First-principles data

- 2H-AlN, Mo_{Al}, charge 0, spin 1/2, about Cs symmetry, nucleus: Al with 4 N at 1.86 to 1.90 Å, 3.23 Å from the atom with the most spin, mean of 2 alike: r2SCAN on HSE06 geometries (remark: the ground state is unsure) aluminum-27 nuclear quadrupole coupling eQV_zz/h -1.71 MHz, net spin within the atom's Voronoi cell 0.000 electrons